First-principles data

crystal & symmetry & functional & remark & ΔE_mix vs. I41/amd BaCu2O2 and I41/amd SrCu2O2 [meV/atom] \\
\hline
BaSrCu4O4 & I-4m2 & TM & doubtful: it includes the strain energy of another functional's geometry & 8.474 \\